First-principles data

Crystal; System; Method; Remark; Harmonic wavenumber [cm-1]
hydroxylated (-111) face of monoclinic-phase HfO2 with singly coordinated OH at 2.3 nm⁻² and bridging OH at 2.3 nm⁻²; "band of the skeletal bend at C bonded to two C and N (mixed with the bend of CH bonded to two C; the highest in wavenumber of 3 such; one mode per cell) at the reacting site after the step OH* + aniline → NHPh* + H2O, slab model with a cell area of 1.3 nm²"; r²SCAN+rVV10; "such values missed their lab check in r2SCAN+rVV10; the product may have lower forms"; 775